First-principles data

amorphous ZrO2, I on O's site by HSE06 (remark: this method missed its lab check; a learned potential made the glass; only 2 of 6 sites gave a value) → standard deviation over sites of the vertical level above valence band (charge -1 to 0) 0.29 eV